DFT results

[r2SCAN+U shifted to the HSE06 gap] CoRh2GeO6 in R3: n_o(589 nm) = 2.70, index of refraction for c-polarized light (589 nm) = 2.79
[r2SCAN+rVV10] Li4Sc3NpTe8 in R-3m: electron DOS mass m_de = 0.80 mₑ, conduction band effective density of states N_c at 300 K = 1.8e+19 cm^-3, splitting between the lowest CB and the next like-spin CB = 0.00 eV, E_CBM(opposite spin) − E_CBM = 0.11 eV, effective mass of holes = 0.42 mₑ, hole density-of-states effective mass = 1.3 mₑ
[r2SCAN+rVV10] NH4SbF6 in C2/c: mean Bader atomic volume of nitrogen = 13.4 Å3, mean Bader atomic volume of hydrogen = 2.6 Å3, mean Bader atomic volume of antimony = 8.1 Å3, mean Bader atomic volume of fluorine = 15.0 Å3
[r²SCAN] Ba2CeTiO6 in C2/m: ΔE_f = -3.4 eV per atom
[r²SCAN] PuPd2PH in Cmcm: V/N = 15 Å3/atom
[r²SCAN] TaIrCu in Imm2: mean Bader atomic volume of tantalum = 12.9 Å3, mean Bader atomic volume of iridium = 18.9 Å3, mean Bader atomic volume of copper = 11.8 Å3
[r²SCAN] CrAsS in P213: number of 3d electrons per chromium atom in filled states = 4.8, Cr 3d-band center vs. VBM (occupied states) = -1.73 eV, number of 4s electrons per arsenic atom in filled states = 1.7, As 4s-band center vs. VBM (occupied states) = -10.08 eV, number of 4p electrons per arsenic atom in filled states = 3.5, As 4p-band center vs. VBM (occupied states) = -2.41 eV
[r2SCAN+rVV10] ErYCBr2 in P3m1: electron effective mass m* = 0.50 mₑ